Computed values

formula	symmetry	system	theory	result
ScGeBiTe4	-	Cl substituting for Te (next to 3 Bi) in a sheet, 1 in 16	r²SCAN	net magnetic moment of the simulation cell (spin only) 1 μ_B; maximum atom-resolved spin moment 0.097 μ_B
Ni₂CuAl	Pmmm	-	GGA-PBEsol	lowest zone-center optical phonon frequency (negative if imaginary) 178.1 1/cm